Calculated properties

## m-hafnia, pair made of hafnium-site indium and hafnium-site titanium (In_Hf–Ti_Hf)
HSE06 hybrid DFT results
remark: the host may rearrange around In_Hf–Ti_Hf(+1); the host may rearrange around In_Hf(+1)
complex binding energy (In_Hf[+1] + Ti_Hf[0] → (In_Hf–Ti_Hf)[+1], positive if bound): 0.25 eV